{"formula": "Sr3NiAg", "sg": "P-1", "case": "neutral Ag self-interstitial (Ag_i), 30-atom host supercell, chemical potentials taken from the elemental phases", "xc": "PET-OMat-S (machine-learned potential)", "ΔEf [eV]": 0.1}
{"formula": "Au2Zn2In", "sg": "P4/mbm", "case": "neutral antisite Au on the In sublattice (Au_In), 30-atom host supercell, chemical potentials taken from the elemental phases", "xc": "r2SCAN", "ΔEf [eV]": -0.1}
{"formula": "Y3O", "sg": "P6322", "case": "neutral N interstitial defect (N_i), 24-atom host supercell, Y-rich regime", "xc": "MS-B86bl", "remark": "doubtful: it includes the strain energy of another functional's geometry", "ΔEf [eV]": -2.9}
{"formula": "TaCl3Br", "sg": "Immm", "case": "neutral Cl vacancy (V_Cl) (1-fold site), 30-atom host supercell, chemical potentials taken from the elemental phases", "xc": "MACE-MPA-0+D3(BJ) (machine-learned potential)", "ΔEf [eV]": 2.9}
{"formula": "anhydrous magnesium oxalate", "sg": "P21/c", "case": "neutral Cu interstitial defect (Cu_i), 28-atom host supercell, chemical potentials taken from the elemental phases", "xc": "PBEsol", "ΔEf [eV]": 3.4}
{"formula": "Sn2SiGe3", "sg": "P1", "case": "neutral Sn vacancy (V_Sn) (next to 3 Ge and 1 Sn), 24-atom host supercell, chemical potentials taken from the elemental phases", "xc": "r2SCAN+SOC", "remark": "doubtful: it includes the strain energy of another functional's geometry", "ΔEf [eV]": 2.2}
{"formula": "RhZn7", "sg": "Fm-3m", "case": "neutral Zn vacancy (next to 2 Rh and 10 Zn), 32-atom cell, Rh-rich", "xc": "LDA", "remark": "doubtful: it includes the strain energy of another functional's geometry", "ΔEf [eV]": 0.8}
{"formula": "TaWMo3N5", "sg": "P3m1", "case": "neutral N vacancy (V_N) (site 3 of 5), 40-atom host supercell, chemical potentials taken from the elemental phases", "xc": "OFR2", "remark": "doubtful: it includes the strain energy of another functional's geometry", "ΔEf [eV]": 2.5}
{"formula": "Cd4FeOSe4", "sg": "I-4", "case": "neutral H interstitial defect (H_i), 30-atom host supercell, chemical potentials taken from the elemental phases", "xc": "MS-B86bl", "remark": "doubtful: it includes the strain energy of another functional's geometry", "ΔEf [eV]": 0.6}
{"formula": "ordered WSe1.5Te0.5", "sg": "P-6m2", "case": "neutral W vacancy (V_W) (site 1 of 3), 36-atom host supercell, chemical potentials taken from the elemental phases", "xc": "rVV10", "ΔEf [eV]": 4.1}
{"formula": "MgZn6Se5Te2", "sg": "R3m", "case": "neutral Se vacancy (V_Se) (site 5 of 5), 42-atom host supercell, chemical potentials taken from the elemental phases", "xc": "PBEsol", "ΔEf [eV]": 3.6}
{"formula": "Ba4As", "sg": "I4/m", "case": "neutral As vacancy (V_As), 25-atom host supercell, Ba-rich regime", "xc": "WC", "remark": "doubtful: it includes the strain energy of another functional's geometry", "ΔEf [eV]": 1.5}
{"formula": "MnPt2Al4", "sg": "R-3m", "case": "neutral Al self-interstitial (Al_i), 28-atom host supercell, chemical potentials taken from the elemental phases", "xc": "r2SCAN", "ΔEf [eV]": 2.0}
{"formula": "ordered Sc0.25In0.5Al0.25N", "sg": "R-3m", "case": "neutral N vacancy (V_N) (next to 3 In and 3 Sc), 32-atom host supercell, chemical potentials taken from the elemental phases", "xc": "r2SCAN", "ΔEf [eV]": 3.4}
{"formula": "MgSe2", "sg": "Pnnm", "case": "neutral Se-on-Mg antisite, 24-atom cell, Se-rich", "xc": "HSE06", "remark": "doubtful: it includes the strain energy of another functional's geometry", "ΔEf [eV]": 2.0}
{"formula": "Co6Ga5Al", "sg": "Cmmm", "case": "neutral Ga vacancy (V_Ga) (site 2 of 3), 36-atom host supercell, chemical potentials taken from the elemental phases", "xc": "GAM", "remark": "doubtful: it includes the strain energy of another functional's geometry", "ΔEf [eV]": 3.5}
{"formula": "Sr4PbO5", "sg": "I4", "case": "neutral Cu interstitial, 30-atom cell, from the pure elements", "xc": "AM05", "remark": "doubtful: it includes the strain energy of another functional's geometry", "ΔEf [eV]": 3.9}
{"formula": "gallium sesquiselenide", "sg": "C2/m", "case": "neutral Se self-interstitial (Se_i), 30-atom host supercell, Ga-rich regime", "xc": "LDA", "remark": "doubtful: it includes the strain energy of another functional's geometry", "ΔEf [eV]": 1.3}
{"formula": "MgY4Ga3", "sg": "P4/mmm", "case": "neutral antisite Y on the Ga sublattice (Y_Ga) (site 1 of 3), 32-atom host supercell, chemical potentials taken from the elemental phases", "xc": "r2SCAN+D3(BJ)", "ΔEf [eV]": 2.6}
{"formula": "Cd5ZnS5Te", "sg": "P3m1", "case": "neutral Zn self-interstitial (Zn_i), 36-atom host supercell, chemical potentials taken from the elemental phases", "xc": "r2SCAN+D4", "ΔEf [eV]": 1.7}
{"formula": "PtIn5", "sg": "I4/mcm", "case": "neutral Pt vacancy (V_Pt), 24-atom host supercell, Pt-rich regime", "xc": "optPBE-vdW", "remark": "doubtful: it includes the strain energy of another functional's geometry", "ΔEf [eV]": 1.4}
{"formula": "Sc2Rh4Pt2B", "sg": "I4/mmm", "case": "neutral Pt vacancy (V_Pt), 36-atom host supercell, chemical potentials taken from the elemental phases", "xc": "PBEsol", "ΔEf [eV]": 2.8}
{"formula": "ordered Hf0.8Zr0.2S1.2Se0.8", "sg": "P3m1", "case": "neutral Se vacancy (V_Se) (site 4 of 4), 45-atom host supercell, chemical potentials taken from the elemental phases", "xc": "r2SCAN+D3(BJ)-ATM", "ΔEf [eV]": 3.9}
{"formula": "Ni2SnSb", "sg": "P-6m2", "case": "neutral Sn vacancy (V_Sn), 32-atom host supercell, chemical potentials taken from the elemental phases", "xc": "PBEsol", "ΔEf [eV]": 2.8}